Calculated properties

Crystal  Space group  Case  Method  Theoretical band gap [eV]
Ga6P2AsSb3  No. 156  +3.6% uniaxial strain along [0001]  hybrid DFT (HSE06)  0.00
NbTaW  No. 74  -  hybrid DFT (HSE06)  0.00